formula, system, method, remark, kinetic energy of the reflected Ne [eV], share of its energy that the reflected Ne keeps [%], exit angle of the reflected Ne (from the normal) [degrees], scattering angle of the reflected Ne (from its incident direction) [degrees]
rearranged amorphous Si3N4 with F and NH, "one impact of a neutral 25 eV Ne atom, incident along the normal, aimed at a point 0.1 Å from the highest Si atom, on a line that passes 0.69 Å from F 0.6 Å above the top and 0.10 Å from Si 0.8 Å below the top, slab at 0 K", r2SCAN molecular dynamics, "not checked against measurements; one trajectory, not a mean; a learned potential made the glass", 0.81, 3.2, 9, 171